With ωB97M-V//ωB97X-D3(BJ), we obtain for the homogeneous gas reaction SiH₃CH₃ + SiH₂ → CH₃SiH₂SiH₃ (bond insertion) a reaction enthalpy ΔH_r (298 K) of -216.4 kJ mol⁻¹, a free enthalpy of reaction Δ_rG at 100 °C and 1 bar of -164.9 kJ mol⁻¹, a free enthalpy of reaction Δ_rG at 200 °C and 1 bar of -151.0 kJ mol⁻¹, a free enthalpy of reaction Δ_rG at 300 °C and 1 bar of -137.2 kJ mol⁻¹ and a free enthalpy of reaction Δ_rG at 400 °C and 1 bar of -123.6 kJ mol⁻¹. With PBEsol on r2SCAN+rVV10 geometries, we obtain for N-doped 180° (010) domain wall (N on the O site) in the polar orthorhombic Pca2_1 phase of Hf₀.₅Zr₀.₅O₂ (with the tetragonal pattern kept and the polar layers in register, cations ordered in planes that alternate along c, at +1% biaxial strain across the polar axis, charge -1, defect at (0.25, 0.75, 0.25) of the non-polar parent's cell, 3-fold O site, one defect per 53 Å² of wall, wall moving with oxygen staying in its cation tetrahedron) (remark: not checked against measurements) a barrier to domain-wall motion in the defect-free reference, same wall area of 0.179 eV. Calculations on interstitial N in V (Im-3m) (most stable site, N next to 6 V, N taken from N2 gas) with r2SCAN+rVV10 on rescaled r2SCAN geometries (remark: the same calculation in r2SCAN missed its lab check on heats of solution; run without spin, though r2SCAN would give the crystal moments) yield a dissolution energy neglecting zero-point vibrations of -3.41 eV and a solution energy with zero-point vibrational energy (ZPVE) evaluated at the r2SCAN level of -3.38 eV. Calculations on Ti-alloyed polar Pca2₁ Hf₀.₅Zr₀.₅O₂ with Ti on 6.25% of cation sites (stress-free, one quasi-random Hf15Zr15Ti2O64 cell) with r²SCAN yield a mean static k value at fixed strain of 26.3, an ε_11^S (static, a = long axis) of 22.2, an ε_22^S (static) of 28.6 and a static dielectric constant along the polar c axis at fixed strain of 28.1. With ωB97M-V//ωB97X-D3(BJ), we obtain for the gas-phase dissociative ionization e⁻ + Si(CH2SiMe3)F3 → Si(CH2SiMe3)F2⁺ (rearranged) + F + 2 e⁻ (remark: not checked against measurements) a thermodynamic energy threshold E_thr at 0 K of 12.44 eV. Calculations on an F atom (bonded to Ir of the surface) of reacted hexafluorobutadiene (split into F (on Ir) and C4F5 (on Ir and O)) on (2×2) phase of fcc-site O on Ir(111) at 1/4 ML coverage (coverage 0.98 per nm²) with r2SCAN ΔSCF on r2SCAN+rVV10 geometries (remark: its lab check passed, but had no case like this; other products may be lower) yield a F 1s binding energy (referenced to the Fermi level, calibrated to one measured line) of 682.05 eV. With HSE06 on r2SCAN geometries, we obtain for the recoil ejection of SiF from the surface of F- and NH-containing amorphous Si₃N₄ after atomic rearrangement (kick along the outward normal to the group SiF as a whole, which has 3 Si-N bonds to the surface and whose Si lies 1.49 Å below the highest atom, 1.16 nm² cell at 0 K) (remark: not checked against measurements; a learned potential made the glass) an unrelaxed binding energy of SiF (cost of removal as a neutral unit, all atoms fixed) of 12.41 eV. Calculations on a freestanding [111]-oriented nanowire, 0.56 nm in diameter, of RuSi (Pm3̄m, no. 221) (10 atoms per repeat, as Ru5Si5) with PBEsol on rescaled r2SCAN geometries (remark: this method missed its lab check on elements' work functions) yield a work function Φ of 4.56 eV. With rev-vdW-DF2, we obtain for Ta(cyclo[CCHCHCHCH])(CO)₄* → Ta(CO)₄* + cyclo[CCHCHCHCH]* on Si-terminated TaSi₂(101̄2) (remark: the barrier may be far too high, as the path may not begin at the reactant's lowest pose) a Ta-C bond length in the transition state (breaking bond) of 3.24 angstrom, an absolute value of the transition-state imaginary frequency, frozen slab of 57 cm-1, a net charge on the adsorbate at the saddle point (Bader partitioning) of -1.87 e and a zero-point energy correction to the forward activation energy of -0.08 eV. With ωB97X-D3(BJ), we obtain for the reactant complex of the gas-phase abstraction Ir(EtCp)(cod) + CH3 → Ir(cyclo[CH2CH2CHCHCH2CHCHCH])(EtCp) + CH4 (doublet; cod: 1,5-cyclooctadiene) a r_C–H (bond cleaved in the reaction) of 1.10 angstrom, a MBO of the C–H bond that breaks in the reaction of 0.94, a r(C–H) for the bond made in the reaction of 3.09 angstrom and a C-H MBO (bond formed on reaction) of 0.00. Calculations on CaPb₃ (Pm3̄m, no. 221) (r2SCAN structure) with r2SCAN + spin-orbit coupling + Boltzmann transport with a constant relaxation time (remark: the same calculation in r2SCAN missed its lab check on Hall coefficients for a constant mean free path; the lattice has imaginary phonons at 295 K in one or more functionals) yield an ordinary R_H at 295 K (low-field limit, negative if electron-like) of -0.853 ×10⁻¹⁰ m³/C. Calculations on an In atom (neighbours O at 2.05, 2.10 and 2.20 Å; H at 1.79 and 1.99 Å; nearest metal Zn at 3.08 Å; 1.58 Å from the defect) at an O vacancy holding two H (charge 0; as two H on metals; the missing O was bonded to 2 In, 1 Ga and 1 Zn; nearest metals In at 1.6 Å, Ga at 1.8 Å, Zn at 2.7 Å, In at 3.3 Å and Ga at 3.8 Å) in In-Ga-Zn oxide (amorphous, 1:3:2 metal atomic ratio) with LAK on r2SCAN geometries (remark: such values missed their lab check, which had only other elements; a learned potential made the glass; the structure isn't a minimum in HSE06; includes a lasting rearrangement of the glass) yield a ¹¹⁵In quadrupole coupling C_Q (eQV_zz/h) of -181 MHz and a quadrupole asymmetry parameter η of 0.52.